Calculated properties

A cobalt-on-hafnium substitution in tetragonal hafnium dioxide was studied in HSE06 (remark: this method missed its lab check on levels), where its spectral width of the emission at T = 300 K (e⁻ capture, initial q = -1) equals 0.72 eV.

Within rev-vdW-DF2, an ordered monolayer of the phosphonic acid C12H11O3P (R-PO(OH)2 → RPO3H* + ½ H2, R = biphenyl-4-yl) on clean nickel (111) surface (3.85 molecules per nm², 2 per cell) (remark: this kind of calculation missed its lab check) is found to have a monolayer thickness (top atom of the uncoated surface to top atom of the molecules, excluding H) of 10.2 Å.

One Kr atom in Sc2O3 in the amorphous state (at one cell's bottleneck, in a ring of 5 Sc and 5 O atoms, centred 1.99 Å from the nearest atom of the undisturbed glass, closest contact Kr to O 2.43 Å, at the transition state) was studied in r2SCAN+rVV10 (remark: a learned potential made the glass; bonds of the glass change; a lower path may be missing), where its Bader charge on Kr equals 0.00 e, its maximum host-atom displacement equals 0.54 Å and its strain energy of the glass network equals 2.02 eV.

The band of the Si-O stretch of OH bonded to Si (the higher in wavenumber of 2 such; 2 modes per cell) at the reacting site after the step O-H* + SiMe3(NC4H8) → O-SiMe2(NC4H8)* + CH4 on amorphous SiO2 with 4.1 OH per nm² (1.5 nm² cell) was studied in rev-vdW-DF2 (remark: such values missed their lab check in r2SCAN+rVV10; one small patch, and a learned potential made the glass; the product may have lower forms), where its intensity-weighted average harmonic wavenumber equals 974 cm⁻¹.